{"formula": "gaseous OsH⁺", "case": "cation of: osmium monohydride", "xc": "ωB97M-V//ωB97X-D3(BJ)", "2S+1 (ground state)": 5}
{"formula": "gaseous V(CF3)Cl3⁻", "case": "anion of: trichloro(trifluoromethyl)vanadium", "xc": "ωB97M-V//ωB97X-D3(BJ)", "2S+1 (ground state)": 3}
{"formula": "gaseous Ge(iPr-fmd)2", "case": "iPr-fmd: N,N'-diisopropylformamidinato", "xc": "ωB97M-V//PBE0-D3(BJ)", "ground-state 2S+1": 1}
{"formula": "gaseous Ir(CNMe)", "case": "name: (methyl isocyanide)iridium", "xc": "ωB97M-V//ωB97X-D3(BJ)", "2S+1 (ground state)": 2}